Simulation summary

LaBi3Al4O12 in Im-3m | TPSS (remark: doubtful: it includes the strain energy of another functional's geometry) | ΔH_mix relative to LaAlO3 (Pm-3m) and BiAlO3 (Pm-3m): -2.202 meV per atom